HSEsol predicts that ZnSnBi2 [I-42d] has an average DOS within approximately ±0.4 eV of the Fermi level of 0.072 states/eV per atom.
r²SCAN+SOC gives a zinc atom occupying a gallium lattice site (ZnGa) in trigonal Sc2Ir3Ga [P-3m1] (site fraction 1/6) an average DOS within approximately ±0.4 eV of the Fermi level of 0.182 states/eV per atom.
DFT-PBEsol predicts that a neutral As vacancy (next to 3 Ir and 6 Zr) in ZrIrAs [P31m] (27-atom cell) has an average DOS within approximately ±0.4 eV of the Fermi level of 0.596 states/eV per atom.
rev-vdW-DF2 predicts that the neutral tellurium self-interstitial (Te_{i}) in trigonal Hf2SnS5Te [P3m1] (supercell size: 36 atoms) (remark: doubtful) has an average DOS within approximately ±0.4 eV of the Fermi level of 0.120 states/eV per atom.
DFT-r2SCAN gives a palladium atom occupying a cobalt lattice site (PdCo) (8-fold site) in monoclinic Ru3Co3Ni2Al4 [P2/m] (dopant: Pd, 16.7%) an average DOS within approximately ±0.4 eV of the Fermi level of 0.751 states/eV per atom, a spin polarisation in the vicinity of the Fermi level of -14.18 % and a maximum local spin moment of 1.428 Bohr magnetons.
DFT-PBEsol gives B2 RhIn an average DOS within approximately ±0.4 eV of the Fermi level of 0.510 states/eV per atom.
DFT-r2SCAN predicts that Zr substituting for Ti in TiTaGe [P31m] (1 in 9) has an average DOS within approximately ±0.4 eV of the Fermi level of 0.707 states/eV per atom.
DFT-r2SCAN gives neutral titanium on the gallium site (TiGa) in trigonal Ti2Ru3Ga [P-3m1] (supercell size: 36 atoms) an average DOS within approximately ±0.4 eV of the Fermi level of 0.474 states/eV per atom.
optB88-vdW predicts that a lanthanum atom occupying a scandium lattice site (LaSc) in B1 scandium monoselenide (site fraction 1/16) has an average DOS within approximately ±0.4 eV of the Fermi level of 0.689 states/eV per atom.
DFT-r2SCAN predicts that a molybdenum atom occupying a hafnium lattice site (MoHf) in trigonal CrHfAs2 [P-3m1] (site fraction 1/8) has an average DOS within approximately ±0.4 eV of the Fermi level of 0.419 states/eV per atom, a spin polarisation in the vicinity of the Fermi level of -0.44 %, a cell spin magnetic moment of 0.253 Bohr magnetons and a maximum local spin moment of 3.127 Bohr magnetons.
DFT-HSE06 predicts that neutral copper on the titanium site (CuTi) in orthorhombic Ti2Cu3Al3 [Pmmm] (supercell size: 32 atoms) has an average DOS within approximately ±0.4 eV of the Fermi level of 0.477 states/eV per atom.
HISS predicts that neutral gallium on the yttrium site (GaY) in tetragonal YZn6Ga2 [P4/mmm] (supercell size: 36 atoms) has an average DOS within approximately ±0.4 eV of the Fermi level of 0.196 states/eV per atom.